Simulation summary

Compound & Space group & Theory & E$_{vac}$ − E$_{F}$ [eV] \\
\hline
(11$\bar{2}$2)-oriented Ac$_{5}$Pb$_{3}$Ge surface & P6$_{3}$/mcm & r2SCAN & 3.15 \\